Computed values

hybrid DFT (HSE06) run on Ir₅AuZn₆ [Immm, orthorhombic], neutral gold-on-iridium antisite defect (site 3 of 3), relative to the pure elements, supercell of 24 atoms (remark: doubtful: it includes the strain energy of another functional's geometry) finished: formation enthalpy = -0.11 eV
DFT (r2SCAN) run on La₈RuIrPt₂ [P2/m, monoclinic], neutral ruthenium interstitial, relative to the pure elements, supercell of 24 atoms finished: formation enthalpy = -0.35 eV
r2SCAN+D3(BJ) run on arsenic(II) sulfide [C2/m, monoclinic], neutral sulfur-on-arsenic antisite defect, supercell size: 36 atoms, chemical potential limit: As-rich (remark: doubtful: it relaxed to a cell whose proportions differ from the given one's by over 8%) finished: formation enthalpy = 1.82 eV
hybrid DFT (HSE06) run on TaNb7 [I4/mmm], neutral Nb-on-Ta antisite, 32-atom cell, Ta-rich (remark: doubtful: it includes the strain energy of another functional's geometry) finished: formation enthalpy = 0.01 eV
PET-OMat-S (machine-learned potential) run on CaCuSb [P63/mmc], neutral Cu vacancy, 24-atom cell, from the pure elements finished: formation enthalpy = 0.08 eV
MS1 run on Ti₃VMn₄ [P4/mmm, tetragonal], neutral vanadium-on-manganese antisite defect (8-fold site), relative to the pure elements, supercell of 32 atoms (remark: doubtful: it includes the strain energy of another functional's geometry) finished: formation enthalpy = 0.42 eV
SevenNet-l3i5 (machine-learned potential) run on Cs₄SSe [R3̄m, rhombohedral], neutral cesium vacancy (10-fold site), relative to the pure elements, supercell of 24 atoms finished: formation enthalpy = 1.58 eV
DFT (r2SCAN) run on CsRb₃Cu₂As₂ [Pm, monoclinic], neutral cesium-on-rubidium antisite defect (next to 4 As, 2 Cs, 4 Cu and 4 Rb), relative to the pure elements, supercell of 32 atoms finished: formation enthalpy = -0.06 eV